DFT results

TaNi5 (P-62m); vdW-DF-cx; DOS within ~0.2 eV of E_F: 0.785 states/eV per atom
Mg3PtSi3Ge2 (P-62m), on the lattice of Mg3PtGa3Ge2; DFT-r2SCAN; DOS within ~0.2 eV of E_F: 0.293 states/eV per atom
CaF2-type PtAl2, +2.4% uniaxial strain along [111], other dimensions held; DFT-r2SCAN; DOS within ~0.2 eV of E_F: 0.383 states/eV per atom; mean Fermi velocity ⟨v_F⟩: 10.24 10⁵ m/s; strain energy E_s: 6.434 meV/atom; uniaxial tensile stress (negative in compression): 4.829 GPa
Ca2HgNSb (P4/mmm); DFT-PBEsol; DOS within ~0.2 eV of E_F: 0.279 states/eV per atom
Nb3Rh (Pm-3n), -1% biaxial strain in the (111) plane; DFT-PBEsol; DOS within ~0.2 eV of E_F: 0.793 states/eV per atom; strain energy E_s: 3.048 meV/atom; average in-plane normal stress (+ tensile, − compressive): -2.986 GPa
SnSi3 (Pmma), -3% uniaxial strain along [001]; DFT-r2SCAN; DOS within ~0.2 eV of E_F: 0.097 states/eV per atom; strain energy E_s: 6.660 meV/atom; uniaxial tensile stress (negative in compression): -2.976 GPa
NbMn4Cd (F-43m), on the lattice of NbMn4In; DFT-PBEsol; DOS within ~0.2 eV of E_F: 1.223 states/eV per atom; spin polarization near E_F: 52.67 %; highest spin magnetic moment among all atomic sites: 0.696 μ_B
MgNi2Zn3 (P6/mmm); HISS; DOS within ~0.2 eV of E_F: 0.358 states/eV per atom; arithmetic mean of the Voigt and Reuss shear moduli: 46.17 GPa; Young's modulus E in the Hill approximation: 120.8 GPa; C11: 148.0 GPa; C12: 70.52 GPa; C13: 76.89 GPa
HfTiSe2Te2 (Pm), +1.5% biaxial strain in the (100) plane, other dimensions held; r2SCAN+rVV10; DOS within ~0.2 eV of E_F: 0.284 states/eV per atom; strain energy E_s: 4.313 meV/atom; average in-plane normal stress (+ tensile, − compressive): 1.739 GPa
InRh2NiC (P4/mmm), on the lattice of MgRh2NiC; DFT-r2SCAN; DOS within ~0.2 eV of E_F: 0.676 states/eV per atom; highest spin magnetic moment among all atomic sites: 0.000 μ_B
VPt (P4/mmm), +2% biaxial strain in the (001) plane; DFT-HSE06; DOS within ~0.2 eV of E_F: 0.451 states/eV per atom; mean Fermi velocity ⟨v_F⟩: 6.532 10⁵ m/s; strain energy E_s: 17.35 meV/atom; average in-plane normal stress (+ tensile, − compressive): 9.957 GPa
SnCGeSi5 (Pmm2), +6.75% shear strain between [001] and [010]; DFT-PBEsol; DOS within ~0.2 eV of E_F: 0.104 states/eV per atom; strain energy E_s: 17.11 meV/atom; tangential stress: 4.250 GPa
NbAuLi (Cmme); DFT-PBEsol; DOS within ~0.2 eV of E_F: 0.455 states/eV per atom
Ti2NbAl2 (Amm2), on the lattice of Ti2VAl2; r2SCAN+rVV10; DOS within ~0.2 eV of E_F: 0.790 states/eV per atom
AuCuZn (P3m1); vdW-DF-cx; DOS within ~0.2 eV of E_F: 0.285 states/eV per atom; mean Fermi velocity ⟨v_F⟩: 10.97 10⁵ m/s
Mn2B2Si (Cmmm), -0.8% biaxial strain in the (001) plane; DFT-HSE06; DOS within ~0.2 eV of E_F: 0.186 states/eV per atom; strain energy E_s: 2.521 meV/atom; average in-plane normal stress (+ tensile, − compressive): -6.181 GPa